PBEsol run on orthorhombic pentatantalum trisilicide (No. 69), aluminum substitutional on silicon (10-fold site), 1-in-12 replacement finished: D(E) averaged from about 0.4 eV below to about 0.4 eV above EF = 0.337 states/eV per atom
r2SCAN+rVV10 run on orthorhombic ordered PbS0.6Se0.4 (No. 69), arsenic substitutional on sulfur (site 1 of 2), 1-in-9 replacement (remark: doubtful) finished: calculated widest gap in the density of states around EF = 0.314 eV
r2SCAN run on tetragonal Sc2TiZnN (No. 123), neutral titanium on the zinc site, supercell of 30 atoms finished: D(E) averaged from about 0.4 eV below to about 0.4 eV above EF = 0.658 states/eV per atom
MACE-MPA-0 (machine-learned potential) run on orthorhombic Sr3Hf2O7 (No. 68), sulfur substitutional on oxygen (site 2 of 3), 1-in-14 replacement finished: substitutional energy = 2.61 eV